First-principles data

Cs3MoO3H3 (R3) | PBEsol | volume 20 Å³/atom